First-principles data

HSE06 + SOC gives In0.375Al0.0625Ga0.5625As0.125Sb0.875/Al0.4375Ga0.5625As0.25Sb0.75 on AlAs0.25Sb0.75(001) a conduction band discontinuity ΔEc (positive if higher in Al₀.₄₃₇₅Ga₀.₅₆₂₅As₀.₂₅Sb₀.₇₅) of 0.357 eV, a valence band discontinuity ΔEv (positive if higher in In₀.₃₇₅Al₀.₀₆₂₅Ga₀.₅₆₂₅As₀.₁₂₅Sb₀.₈₇₅) of 0.356 eV, a calculated band gap Eg of In₀.₃₇₅Al₀.₀₆₂₅Ga₀.₅₆₂₅As₀.₁₂₅Sb₀.₈₇₅ of 0.421 eV and a calculated band gap Eg of Al₀.₄₃₇₅Ga₀.₅₆₂₅As₀.₂₅Sb₀.₇₅ of 1.14 eV.